Computed values

Formula, Symmetry, Method, CBM effective mass [m_e]
GaAl₂P₂Sb, I4̄m2, DFT (PBEsol), 0.36
AgInSSe, Cc, TASK, 0.16
LiAsN₂, I4̄2d, revTPSS, 0.40
KNa₂As (potassium sodium arsenide), Pmmn, HSE03, 0.10